EAM (force field) run on Ta2Mo (space group P4/nmm) finished: bulk modulus = 212 GPa
BLYP run on HgS (101) (space group P4_2/mnm, #136), slab thickness = 14.4 Å finished: electron affinity = 3.7 eV
GAM run on CaCuSb (11-20) (space group P6_3/mmc, #194), slab thickness = 8.8 Å finished: ionization energy = 3.9 eV
HSE06 run on Ag2HPS4 (space group P1, #1), arsenic at the phosphorus position (AsP), 1 of 4 replaced (remark: doubtful: it includes the strain energy of another functional's geometry) finished: substitution energy = 0.9 eV
PBEsol+DMFT run on MnCr2GeSe6 (space group R3, #146), neutral chromium self-interstitial (Cr(i)), 30-site supercell finished: largest lasting moment of a d shell in the paramagnet = 4.247 μB, largest instantaneous moment of a d shell = 4.318 μB
BEEF-vdW run on HfNi2Si2 (space group I4/mmm, #139), tin at the silicon position (SnSi), 1 of 10 replaced finished: substitution energy = 2.2 eV
r²SCAN run on GaAl2B2As5 (space group R3m), (11-20) surface, 5.6 Å film finished: work function = 5.2 eV
r²SCAN+D3(BJ) run on TiV4Pt5 (110) (space group P4/mmm, #123), slab thickness = 7.6 Å finished: density of states within about 0.2 eV of the Fermi level = 1.184 states/eV per atom
r²SCAN run on YInI6, neutral yttrium vacancy (VY) in a sheet, 32-site supercell finished: net spin moment of the cell = 3 μB, largest spin moment on one atom = 0.381 μB
BEEF-vdW run on Pd2Bi (10-10) (space group P-62m, #189), slab thickness = 20.0 Å finished: work function = 4.6 eV
PBEsol run on CdHgZnTe3 (space group P3m1) (remark: doubtful: the gap is so narrow that the bands may be crossed or inverted) finished: calculated smallest direct gap = 0.115 eV
PBEsol run on Rb2Te5 (001) (space group C2/m, #12), slab thickness = 10.2 Å finished: surface energy = 0.2 J/m2
PBEsol run on Cs2HfCl4Br2 (100) (space group C2/m, #12), slab thickness = 6.4 Å finished: electron affinity = 2.3 eV
rVV10 run on Mo2Se3Te (space group C2/m, #12) (remark: doubtful) finished: mean electron effective mass = 0.64 m_e
HSE06 run on SnO2 (100) (space group Pnma, #62), slab thickness = 9.2 Å finished: calculated smallest direct gap = 2.288 eV; vs experimental value: bulk SnO2 (P42/mnm): band gap 3.54 eV
r²SCAN run on VWFe2, (110) film, about 8 Å thick, with Ru for the outermost Fe finished: work function = 4.8 eV